Simulation summary

formula & symmetry & case & theory & average volume per atom [Å^3/atom] \\
\hline
Cs2LiAsI6 & P4/mmm & - & DFT-PBEsol & 39 \\
cubic Li$_{2}$TaNbO$_{6}$ & Fm$\bar{3}$m & at a pressure of 10 GPa & DFT-PBEsol & 12 \\
hexagonal WPF & P$\bar{6}$m2 & at a pressure of 3 GPa & DFT (LDA) & 14 \\
orthorhombic Ru$_{3}$Ir & Pmm2 & - & DFT-PBEsol & 13 \\